DFT results

1. theta-alumina, Hf–H complex (Hf_Al–H_i), charge +1, spin 1/2, on the Al site with 6 O at a mean 1.93 Å, about Cs symmetry, nucleus: Al with 6 O at 1.88 to 2.00 Å, 4.75 Å from the atom with the most spin: HSE06 (remark: this charge is never the stable one; the isotropic part lacks core polarization) isotropic ²⁷Al hyperfine coupling a 21.6 MHz, axial ²⁷Al hyperfine coupling b (A∥ = a + 2b) 1.23 MHz
2. wurtzite aluminum nitride, Sc–Si complex (Sc_Al–Si_Al), charge 0, spin 1/2, about C1 symmetry, nucleus: Al with 4 N at 1.87 to 1.90 Å, 5.32 Å from the atom with the most spin: r²SCAN on HSE06 geometries (remark: the isotropic part lacks core polarization) isotropic ²⁷Al hyperfine coupling a 36.6 MHz, axial ²⁷Al hyperfine coupling b (A∥ = a + 2b) 1.25 MHz